First-principles data

At the DFT (r2SCAN) level, an In atom (with a share of the trapped electrons; neighbours O at 2.08, 2.15, 2.24, 2.41 and 2.48 Å; nearest metal Ga at 2.58 Å; 1.77 Å from the defect) at an O vacancy with one H 4.2 Å away (charge -1; as H on metal; the missing O was bonded to 1 In and 3 Zn; the metals nearest to the vacant site are Ga at 1.5 Å, In at 1.8 Å, Zn at 2.5 Å, Zn at 2.6 Å and Zn at 3.3 Å) in non-crystalline In–Ga–Zn oxide with [In]:[Ga]:[Zn] = 1:1:4 (remark: not checked against measurements; a learned potential made the glass; metals trap two of the electrons, and in HSE06 such forms are almost never as stable as charge +1; without the cell's charged background, about 0.2 eV higher per unit of positive charge; with the core hole its sign may differ) shows a ΔE_B(In 1s, initial state) with respect to the pristine-film In average of -0.22 eV and an initial-state In 1s core-level shift (CLS) from the same atom's binding energy in the pristine structure of -0.03 eV.

At the DFT (r2SCAN) level, an In atom (with a share of the trapped electrons; neighbours O at 2.11, 2.15, 2.15 and 2.21 Å; nearest metal In at 2.86 Å; 3.98 Å from the defect) at interstitial H (charge -1; as a hydroxyl; nearest metals In at 2.5 Å, In at 2.6 Å, In at 2.8 Å, In at 3.0 Å and In at 3.3 Å) in amorphous In-Ga oxide (In:Ga = 3:1) (remark: not checked against measurements; a learned potential made the glass; it may ionize in a larger cell; metals trap two of the electrons, and in HSE06 such forms are almost never as stable as charge +1; without the cell's charged background, about 0.2 eV higher per unit of positive charge; with the core hole its sign may differ) shows a ΔE_B(In 1s, initial state) with respect to the pristine-film In average of 0.28 eV and an initial-state In 1s core-level shift (CLS) from the same atom's binding energy in the pristine structure of 0.20 eV.

At the DFT (r2SCAN) level, an In atom (bonded to 5 O; to 6 O without the defect; 2.87 Å from the defect) at an O vacancy with one H 3.9 Å away (charge -1; as H on metal; the missing O was bonded to 2 In and 1 Ga; the metals nearest to the vacant site are In at 1.6 Å, In at 2.0 Å, In at 2.9 Å, In at 3.5 Å and Ga at 3.5 Å) in a-InGaZnO₄ (low density, 5.24 g/cc) (remark: not checked against measurements; a learned potential made the glass; metals trap two of the electrons, and in HSE06 such forms are almost never as stable as charge +1; without the cell's charged background, about 0.2 eV higher per unit of positive charge; with the core hole its sign may differ) shows a ΔE_B(In 1s, initial state) with respect to the pristine-film In average of 0.56 eV and an initial-state In 1s core-level shift (CLS) from the same atom's binding energy in the pristine structure of 0.55 eV.

At the DFT (r2SCAN) level, an In atom (bonded to 6 O; 3.50 Å from the defect) at an O vacancy holding two H (charge 0; as two H on metals; the missing O was bonded to 1 In and 3 Zn; nearest metals Zn at 1.8 Å, In at 1.8 Å, Zn at 2.2 Å, Zn at 2.7 Å and In at 3.2 Å) in amorphous In-Zn oxide (In:Zn = 1:2) (remark: not checked against measurements; a learned potential made the glass; with the core hole its sign may differ) shows a ΔE_B(In 1s, initial state) with respect to the pristine-film In average of -0.37 eV and an initial-state In 1s core-level shift (CLS) from the same atom's binding energy in the pristine structure of -0.16 eV.

According to DFT (r2SCAN), an In atom (bonded to 5 O; 3.20 Å from the defect) at an O vacancy with one H 2.2 Å away (charge -1; as H on metal; the missing O was bonded to 2 In and 1 Zn; the metals nearest to the vacant site are In at 1.6 Å, In at 1.8 Å, Zn at 2.3 Å, In at 3.2 Å and In at 3.3 Å) in amorphous In-Zn oxide (In:Zn = 1:1) (remark: not checked against measurements; a learned potential made the glass; the structure isn't a minimum in HSE06; it may ionize in a larger cell; metals trap two of the electrons, and in HSE06 such forms are almost never as stable as charge +1; without the cell's charged background, about 0.2 eV higher per unit of positive charge; with the core hole its sign may differ) has a ΔE_B(In 1s, initial state) with respect to the pristine-film In average of 0.02 eV and an initial-state In 1s core-level shift (CLS) from the same atom's binding energy in the pristine structure of -0.27 eV.

According to DFT (r2SCAN), an In atom (bonded to 5 O; to 6 O without the defect; 2.40 Å from the defect) at an O vacancy (charge +2; the missing O was bonded to 3 In and 1 Zn; nearest metals Zn at 2.0 Å, In at 2.4 Å, In at 2.5 Å, In at 2.6 Å and In at 3.3 Å) in amorphous In-Zn oxide (In:Zn = 2:1) (remark: not checked against measurements; a learned potential made the glass; without the cell's charged background, about 0.2 eV higher per unit of positive charge; with the core hole its sign may differ) has a ΔE_B(In 1s, initial state) with respect to the pristine-film In average of 0.09 eV and an initial-state In 1s core-level shift (CLS) from the same atom's binding energy in the pristine structure of 0.49 eV.

According to DFT (r2SCAN), an In atom (bonded to 6 O; 3.64 Å from the defect) at interstitial H (charge +1; as a hydroxyl; nearest metals Ga at 2.4 Å, In at 2.6 Å, In at 2.8 Å, In at 2.9 Å and Zn at 3.2 Å) in non-crystalline In–Ga–Zn oxide with [In]:[Ga]:[Zn] = 10:1:1 (remark: not checked against measurements; a learned potential made the glass; includes a lasting rearrangement of the glass; without the cell's charged background, about 0.2 eV higher per unit of positive charge; with the core hole its sign may differ) has a ΔE_B(In 1s, initial state) with respect to the pristine-film In average of -0.13 eV and an initial-state In 1s core-level shift (CLS) from the same atom's binding energy in the pristine structure of 0.18 eV.

According to DFT (r2SCAN), an In atom (bonded to 6 O; 2.65 Å from the defect) at interstitial H (charge -1; as a hydroxyl; nearest metals Ga at 2.2 Å, Ga at 2.3 Å, In at 2.7 Å, Ga at 3.3 Å and Ga at 3.6 Å) in amorphous In-Ga oxide (In:Ga = 1:5) (remark: not checked against measurements; a learned potential made the glass; the structure isn't a minimum in HSE06; it may ionize in a larger cell; metals trap two of the electrons, and in HSE06 such forms are almost never as stable as charge +1; without the cell's charged background, about 0.2 eV higher per unit of positive charge; with the core hole its sign may differ) has a ΔE_B(In 1s, initial state) with respect to the pristine-film In average of -0.18 eV and an initial-state In 1s core-level shift (CLS) from the same atom's binding energy in the pristine structure of -0.21 eV.

At the DFT (r2SCAN) level, an In atom (bonded to 5 O; to 6 O without the defect; 2.60 Å from the defect) at an O vacancy with one H 3.4 Å away (charge -1; as H on metal; the missing O was bonded to 2 In, 1 Ga and 1 Zn; the metals nearest to the vacant site are In at 1.5 Å, In at 1.8 Å, In at 2.6 Å, In at 2.8 Å and Ga at 3.4 Å) in amorphous In-Ga-Zn oxide (In:Ga:Zn = 2:3:1) (remark: not checked against measurements; a learned potential made the glass; metals trap two of the electrons, and in HSE06 such forms are almost never as stable as charge +1; without the cell's charged background, about 0.2 eV higher per unit of positive charge; with the core hole its sign may differ) shows a ΔE_B(In 1s, initial state) with respect to the pristine-film In average of 0.12 eV and an initial-state In 1s core-level shift (CLS) from the same atom's binding energy in the pristine structure of 0.38 eV.

At the DFT (r2SCAN) level, an In atom (bonded to 5 O; to 6 O without the defect; 2.76 Å from the defect) at an O vacancy (charge +2; the missing O was bonded to 4 In; nearest metals In at 2.2 Å, In at 2.4 Å, In at 2.5 Å, In at 2.8 Å and Zn at 3.3 Å) in non-crystalline In–Ga–Zn oxide with [In]:[Ga]:[Zn] = 3:1:1 (remark: not checked against measurements; a learned potential made the glass; includes a lasting rearrangement of the glass; without the cell's charged background, about 0.2 eV higher per unit of positive charge; with the core hole its sign may differ) shows a ΔE_B(In 1s, initial state) with respect to the pristine-film In average of 0.31 eV and an initial-state In 1s core-level shift (CLS) from the same atom's binding energy in the pristine structure of 0.13 eV.

At the DFT (r2SCAN) level, an In atom (bonded to 5 O and 1 H; to 6 O without the defect; 2.16 Å from the defect) at an O vacancy with one H 2.0 Å away (charge -1; as H on metal; the missing O was bonded to 3 In; the metals nearest to the vacant site are In at 1.7 Å, In at 1.7 Å, In at 2.2 Å, Ga at 3.6 Å and Ga at 3.6 Å) in non-crystalline In–Ga–Zn oxide with [In]:[Ga]:[Zn] = 3:1:2 (remark: not checked against measurements; a learned potential made the glass; metals trap two of the electrons, and in HSE06 such forms are almost never as stable as charge +1; without the cell's charged background, about 0.2 eV higher per unit of positive charge; with the core hole its sign may differ) shows a ΔE_B(In 1s, initial state) with respect to the pristine-film In average of 0.54 eV and an initial-state In 1s core-level shift (CLS) from the same atom's binding energy in the pristine structure of 0.48 eV.

According to DFT (r2SCAN), an In atom (bonded to 5 O; to 6 O without the defect; 2.78 Å from the defect) at interstitial H (charge +1; as a hydroxyl; nearest metals In at 2.5 Å, In at 2.6 Å, In at 2.8 Å, Ga at 2.9 Å and In at 3.0 Å) in amorphous In-Ga oxide (In:Ga = 2:1) (remark: not checked against measurements; a learned potential made the glass; includes a lasting rearrangement of the glass; without the cell's charged background, about 0.2 eV higher per unit of positive charge; with the core hole its sign may differ) has a ΔE_B(In 1s, initial state) with respect to the pristine-film In average of 0.09 eV and an initial-state In 1s core-level shift (CLS) from the same atom's binding energy in the pristine structure of 0.09 eV.

At the DFT (r2SCAN) level, an In atom (bonded to 5 O; 2.97 Å from the defect) at an O vacancy holding two H (charge +2; as one H on metal and a hydroxyl; the missing O was bonded to 2 In and 1 Ga; nearest metals Ga at 1.9 Å, In at 2.3 Å, In at 2.4 Å, In at 3.4 Å and Ga at 3.5 Å) in amorphous In-Ga oxide (In:Ga = 1:2) (remark: not checked against measurements; a learned potential made the glass; includes a lasting rearrangement of the glass; without the cell's charged background, about 0.2 eV higher per unit of positive charge; with the core hole its sign may differ) shows a ΔE_B(In 1s, initial state) with respect to the pristine-film In average of 0.10 eV and an initial-state In 1s core-level shift (CLS) from the same atom's binding energy in the pristine structure of -0.05 eV.

At the DFT (r2SCAN) level, an In atom (bonded to 5 O; 2.72 Å from the defect) at interstitial H (charge +1; as a hydroxyl; nearest metals In at 2.6 Å, Ga at 2.6 Å, In at 2.7 Å, In at 3.1 Å and In at 3.2 Å) in non-crystalline In–Ga–Zn oxide with [In]:[Ga]:[Zn] = 2:1:3 (remark: not checked against measurements; a learned potential made the glass; includes a lasting rearrangement of the glass; without the cell's charged background, about 0.2 eV higher per unit of positive charge; with the core hole its sign may differ) shows a ΔE_B(In 1s, initial state) with respect to the pristine-film In average of 0.23 eV and an initial-state In 1s core-level shift (CLS) from the same atom's binding energy in the pristine structure of -0.02 eV.

At the DFT (r2SCAN) level, an In atom (bonded to 5 O; 2.75 Å from the defect) at two interstitial H from a split H2 (charge 0; as one H on metal and a hydroxyl; the metals nearest to either H are Zn at 1.6 Å, In at 2.7 Å, In at 2.8 Å, Zn at 2.8 Å and In at 3.1 Å) in amorphous In-Ga-Zn oxide (In:Ga:Zn = 2:1:2) (remark: not checked against measurements; a learned potential made the glass; with the core hole its sign may differ) shows a ΔE_B(In 1s, initial state) with respect to the pristine-film In average of -0.13 eV and an initial-state In 1s core-level shift (CLS) from the same atom's binding energy in the pristine structure of 0.11 eV.

According to DFT (r2SCAN), an In atom (bonded to 4 O; to 5 O without the defect; 3.52 Å from the defect) at two interstitial H from a split H2 (charge 0; as one H on metal and a hydroxyl; the metals nearest to either H are Zn at 1.7 Å, Zn at 1.8 Å, In at 2.7 Å, Zn at 2.7 Å and Zn at 2.7 Å) in non-crystalline In–Ga–Zn oxide with [In]:[Ga]:[Zn] = 5:1:6 (remark: not checked against measurements; a learned potential made the glass; with the core hole its sign may differ) has a ΔE_B(In 1s, initial state) with respect to the pristine-film In average of 0.17 eV and an initial-state In 1s core-level shift (CLS) from the same atom's binding energy in the pristine structure of 0.00 eV.

According to DFT (r2SCAN), an In atom (with a share of the trapped electrons; neighbours O at 2.07, 2.21, 2.21, 2.38 and 2.42 Å; nearest metal Ga at 2.86 Å; 1.81 Å from the defect) at an O vacancy with one H 3.7 Å away (charge -1; as H on metal; the missing O was bonded to 4 In; the metals nearest to the vacant site are Ga at 1.7 Å, In at 1.7 Å, In at 1.8 Å, In at 3.2 Å and Zn at 3.6 Å) in non-crystalline In–Ga–Zn oxide with [In]:[Ga]:[Zn] = 4:1:1 (remark: not checked against measurements; a learned potential made the glass; it may ionize in a larger cell; metals trap two of the electrons, and in HSE06 such forms are almost never as stable as charge +1; without the cell's charged background, about 0.2 eV higher per unit of positive charge; with the core hole its sign may differ) has a ΔE_B(In 1s, initial state) with respect to the pristine-film In average of 0.38 eV and an initial-state In 1s core-level shift (CLS) from the same atom's binding energy in the pristine structure of 0.81 eV.

At the DFT (r2SCAN) level, an In atom (bonded to 4 O; to 5 O without the defect; 2.44 Å from the defect) at an O vacancy holding one H (charge +1; as H on metal; the missing O was bonded to 1 In and 2 Ga; nearest metals Ga at 1.9 Å, Ga at 1.9 Å, In at 2.4 Å, In at 3.4 Å and Ga at 3.5 Å) in amorphous In-Ga oxide (In:Ga = 1:1) (remark: not checked against measurements; a learned potential made the glass; without the cell's charged background, about 0.2 eV higher per unit of positive charge; with the core hole its sign may differ) shows a ΔE_B(In 1s, initial state) with respect to the pristine-film In average of 0.35 eV and an initial-state In 1s core-level shift (CLS) from the same atom's binding energy in the pristine structure of 0.57 eV.

At the DFT (r2SCAN) level, an In atom (bonded to 5 O; 3.41 Å from the defect) at an O vacancy (charge 0; the missing O was bonded to 1 In and 2 Zn; nearest metals Zn at 1.8 Å, In at 1.8 Å, Zn at 1.8 Å, In at 3.4 Å and In at 3.4 Å) in non-crystalline In–Ga–Zn oxide with [In]:[Ga]:[Zn] = 1:3:2 (remark: not checked against measurements; a learned potential made the glass; with the core hole its sign may differ) shows a ΔE_B(In 1s, initial state) with respect to the pristine-film In average of -0.12 eV and an initial-state In 1s core-level shift (CLS) from the same atom's binding energy in the pristine structure of -0.03 eV.

According to DFT (r2SCAN), an In atom (bonded to 5 O; 1.89 Å from the defect) at an O vacancy (charge +2; the missing O was bonded to 1 In, 2 Ga and 1 Zn; nearest metals In at 1.9 Å, Ga at 2.2 Å, Zn at 2.2 Å, Ga at 2.3 Å and Zn at 2.9 Å) in amorphous In-Ga-Zn oxide (In:Ga:Zn = 2:1:1) (remark: not checked against measurements; a learned potential made the glass; without the cell's charged background, about 0.2 eV higher per unit of positive charge; with the core hole its sign may differ) has a ΔE_B(In 1s, initial state) with respect to the pristine-film In average of 0.92 eV and an initial-state In 1s core-level shift (CLS) from the same atom's binding energy in the pristine structure of 0.52 eV.

At the DFT (r2SCAN) level, an In atom (bonded to 4 O and 1 H; to 5 O without the defect; 2.36 Å from the defect) at an O vacancy holding two H (charge 0; as two H on metals; the missing O was bonded to 4 In; nearest metals In at 2.1 Å, In at 2.2 Å, In at 2.4 Å, In at 2.9 Å and In at 3.9 Å) in In₂O₃ (amorphous) (remark: not checked against measurements; a learned potential made the glass; with the core hole its sign may differ) shows a ΔE_B(In 1s, initial state) with respect to the pristine-film In average of 0.32 eV and an initial-state In 1s core-level shift (CLS) from the same atom's binding energy in the pristine structure of 0.45 eV.

At the DFT (r2SCAN) level, an In atom (bonded to 6 O; 3.90 Å from the defect) at interstitial H (charge -1; as H on metal; nearest metals Zn at 1.7 Å, In at 1.9 Å, Zn at 2.2 Å, In at 2.5 Å and Zn at 2.9 Å) in amorphous In-Zn oxide (In:Zn = 1:3) (remark: not checked against measurements; a learned potential made the glass; usually not the lowest form at this charge; without the cell's charged background, about 0.2 eV higher per unit of positive charge; with the core hole its sign may differ) shows a ΔE_B(In 1s, initial state) with respect to the pristine-film In average of -0.03 eV and an initial-state In 1s core-level shift (CLS) from the same atom's binding energy in the pristine structure of -0.04 eV.

According to DFT (r2SCAN), an In atom (bonded to 5 O; 3.23 Å from the defect) at an O vacancy with one H 3.3 Å away (charge -1; as H on metal; the missing O was bonded to 2 Ga and 1 Zn; the metals nearest to the vacant site are In at 1.5 Å, Ga at 1.8 Å, Zn at 2.1 Å, In at 3.2 Å and Ga at 3.3 Å) in non-crystalline In–Ga–Zn oxide with [In]:[Ga]:[Zn] = 1:2:1 (remark: not checked against measurements; a learned potential made the glass; metals trap two of the electrons, and in HSE06 such forms are almost never as stable as charge +1; without the cell's charged background, about 0.2 eV higher per unit of positive charge; with the core hole its sign may differ) has a ΔE_B(In 1s, initial state) with respect to the pristine-film In average of -0.01 eV and an initial-state In 1s core-level shift (CLS) from the same atom's binding energy in the pristine structure of 0.03 eV.

According to DFT (r2SCAN), an In atom (bonded to 6 O; to 5 O without the defect; 3.65 Å from the defect) at an O vacancy (charge +2; the missing O was bonded to 4 In; nearest metals In at 1.8 Å, In at 2.4 Å, In at 2.9 Å, In at 3.0 Å and Zn at 3.2 Å) in amorphous oxide of In and Zn in the atomic ratio 5:1 (remark: not checked against measurements; a learned potential made the glass; without the cell's charged background, about 0.2 eV higher per unit of positive charge; with the core hole its sign may differ) has a ΔE_B(In 1s, initial state) with respect to the pristine-film In average of -0.04 eV and an initial-state In 1s core-level shift (CLS) from the same atom's binding energy in the pristine structure of -0.20 eV.